At the DFT-PBE level, Li3Na5F8 (I4/mmm) (remark: doubtful: it includes the strain energy of another functional's geometry) shows a formation energy from the elements of -2.73 eV atom⁻¹. According to DFT-PBE, a neutral Ga monovacancy in Ga3PO7 (R3m) (33-atom host supercell) has a total spin magnetic moment of the cell of 3 μB and a maximum local spin moment of 0.385 μB. According to DFT-PBEsol, In3Ga3As2P4 (Cm) has a ρ of 4.858 g/cc, an average nearest-neighbor distance of 2.425 Å, a cell parameter a of 7.013 Å, a cell parameter along the b axis of 12.15 Å, a length of lattice vector c of 7.039 Å and a cell angle beta (conventional cell) of 109.4 degrees. According to DFT-PBE, Na4SeSO8 (F222) has a K0 of 39 GPa. According to PBE+D3(BJ), Mo4S3Se2Te3 (Cm) has a calculated largest Eg near the Fermi energy of 0.638 eV and a calculated ε(lowest unoccupied) − ε(highest occupied) of 0.638 eV. According to HSE06@PBE, Sn at the Zr position (site 1 of 2) in Zr3HfO8 (Amm2) (1/6 substitution) has a calculated largest Eg near the Fermi energy of 5.644 eV and a calculated ε(lowest unoccupied) − ε(highest occupied) of 5.644 eV. According to PET-OMat-S (machine-learned potential), the (101) surface of SrFe2As2 (I4/mmm) (7.5 Å film) has a specific surface energy of 0.88 J/m^2. According to HSE06@PBE, Ga2ZnS2Se2 (Cmm2) has a calculated largest Eg near the Fermi energy of 2.393 eV and a calculated ε(lowest unoccupied) − ε(highest occupied) of 2.393 eV. At the DFT-PBE level, Si at the Ga position (next to 4 Bi) in Ga5P2Bi3 (Imm2) (dopant: Si, 20%) shows a N(E) within ~0.4 eV of EF of 0.271 states/eV per atom. At the DFT-PBEsol level, Zn at the Al position (site 1 of 4) in Al4ZrNa (Pm) (1/16 substitution) shows a N(E) within ~0.4 eV of EF of 0.471 states/eV per atom. At the DFT (LDA) level, B20 CrSi(001) (4.5 Å thick) (remark: doubtful) shows a specific surface energy of 2.15 J/m^2. According to DFT-PBEsol, In3Ni2 (P-3m1) has a N(E) within ~0.2 eV of EF of 0.351 states/eV per atom. According to PW91, Mo3W(010) (Cmmm) (6.7 Å thick) (remark: doubtful) has a N(E) within ~0.2 eV of EF of 1.145 states/eV per atom. At the rSCAN level, 2H-Ge(0001) (H-terminated 6.7 Å slab) shows an electron affinity χ of 4.11 eV. According to rev-vdW-DF2, a 2D sheet of CdTeMoO6 (P-42_1m) (2 monolayers) has an ionisation energy of 8.20 eV. According to DFT (r2SCAN), Hf6C5 (C2/m) has a N(E) within ~0.4 eV of EF of 0.207 states/eV per atom.